First-principles data

tetragonal PbGaI₅ [P4/n] by r²SCAN+rVV10 → density-of-states mass of the electrons 2.81 mₑ, electron mass in the lightest direction 0.29 mₑ, electron mass in the heaviest direction 2.90 mₑ, electrons' distance to the next band at their edge 0.02 eV, density-of-states mass of the holes 2.16 mₑ, hole mass in the lightest direction 0.16 mₑ